- Cu₂SiSe₂S (Cc): HSE06 net spin moment 0.00 μB per atom
- CdZnSn₂N₄ (Pmn2₁): r2SCAN net spin moment 0.00 μB per atom
- Li₄Mg₂GeSi₃Te₄S₈ (P1): r2SCAN net spin moment 0.00 μB per atom
- Au5Bi2Sb4 (P-3m1): LDA net spin moment 0.00 μB per atom
- La₁₅Ni₉O₃₂ (P1): r2SCAN+U net spin moment 0.09 μB per atom
- Y₁₁ScCo₃₅GaB₂₄ (Cm): r2SCAN (remark: the magnetic order is undecided) net spin moment 0.05 μB per atom
- Ti₈P₉ (P3̄m1): r2SCAN net spin moment 0.00 μB per atom
- PdSb32O47 (P1): HSEsol net spin moment 0.00 μB per atom
- BiIn3Se6 (C2/m): r2SCAN+rVV10 net spin moment 0.00 μB per atom
- BaThSc₂OsGeN (P4/nmm): r2SCAN net spin moment 0.00 μB per atom
- magnesite (MgCO₃) (R3̄c): HSE06 net spin moment 0.00 μB per atom
- Ni₃₄Zn₁₂N₁₁ (Amm2): r2SCAN net spin moment 0.00 μB per atom
- Na6SbP (I41/amd): HSE06 net spin moment 0.00 μB per atom
- NiRuAl₂ (Fm3̄m): r2SCAN net spin moment 0.00 μB per atom
- RhBO3 (Pnma): r2SCAN net spin moment 0.00 μB per atom
- BaPb₆Cu₂S₈ (P4₃32): r2SCAN net spin moment 0.00 μB per atom